harmonic transition-state theory on rev-vdW-DF2 run on conversion of surface-bound Al(CH₃)₃Cl and MoO₂Cl into surface-bound Al(CH₃)₂Cl and MoO₂(CH₃)Cl on Mo(321) (remark: this method missed its lab check on barriers; close to its periodic image, so may depend on the cell's size; the barrier may be far too high, as the path may not begin at the reactant's lowest pose; only an estimate, as no saddle converged) finished: log10 of the site-normalized forward rate constant in s⁻¹ at unit coverages, 200 °C = 10.6, log10 of the site-normalized forward rate constant in s⁻¹ at unit coverages, 300 °C = 11.0, log10 of the site-normalized forward rate constant in s⁻¹ at unit coverages, 400 °C = 11.2, 300 °C reverse rate constant per site at unit coverages, log10(k/s⁻¹) = 4.5
r2SCAN on r2SCAN+rVV10 geometries run on isolated slab of 7 cation layers cleaved from bulk rutile GeO₂ (P42/mnm) along the (101) plane, pristine surface (remark: not checked against measurements) finished: surface energy per unit area (mean of both faces) = 1.79 J m-2, energy above the bulk P42/mnm rutile phase = 370.1 meV per cation, size of the vacuum-level shift from one face to the other = 0.01 eV
ωB97M-V with measured sublimation enthalpies and rev-vdW-DF2's formation energy of the solid run on reaction IrCp(CO)2(g) + Al(CH3)3(g) + H2(g) → IrAl(s) + CpH(g) + 1/3 C2H2(g) + 2 CO(g) + 7/3 CH4(g) (remark: this method missed its lab check) finished: reaction enthalpy ΔH at T = 298 K = -1.42 eV
RPBE run on Cl substituting for Co at the Σ5 (310)[001] symmetric tilt grain boundary in fluorite CoSi2, 1.12 solute atoms per nm² (remark: not checked against measurements; a lower structure may exist) finished: energy of segregation from the same kind of site in bulk CoSi₂ to the most stable site (negative if bound) = -0.58 eV
r2SCAN on r2SCAN+rVV10 geometries run on (101) surface of α-cristobalite SiO₂ with a single-silanol density of 4.9 nm⁻², adsorbed product of the step O-Hf(C5H5)2Cl* + H2O → O-Hf(C5H5)2(OH)* + HCl (earlier: HfCp2Cl2 binds at O-H and loses Cl as HCl), coverage 0.61 × 10¹⁴ cm⁻² (remark: the product may have lower forms) finished: change in the vacuum energy level from the adsorbate-free to the adsorbate-covered surface = -0.82 eV
HSE run on wurtzite AlN, nearest-neighbor O_N–v_N pair, energetically preferred configuration in each charge state (remark: the pair may not be bound; not checked against measurements) finished: minimum principal component of the elastic dipole tensor, charge state +2, Fermi level at the valence band maximum (positive for expansion) = -7.8 eV, elastic dipole tensor, middle principal component, q = +2, E_F at VBM, positive if the defect expands the lattice = -6.4 eV, elastic dipole tensor, max. principal value (q = +2, E_F at VBM, > 0 for expansion) = 9.2 eV
HSE06 on r2SCAN geometries run on amorphous In-Ga-Zn-O (In:Ga:Zn = 4:1:1), O atom (bonded to 4 In at 2.12 to 2.30 Å), defect-free, melt-quenched sample 4 (remark: such values missed their lab check; a learned potential made the glass) finished: ¹⁷O NMR quadrupolar coupling parameter C_Q = -1.49 MHz
scalar-relativistic r2SCAN run on an isolated pair of neutral Be and Ir atoms, lowest electronic state found, spin-unrestricted finished: net number of unpaired spins at a separation of 0.45 Å = 1, net number of unpaired spins at a separation of 0.5 Å = 1, net number of unpaired spins at a separation of 0.6 Å = 1, net number of unpaired spins at a separation of 0.7 Å = 1, net number of unpaired spins at a separation of 0.8 Å = 1, net number of unpaired spins at a separation of 0.9 Å = 1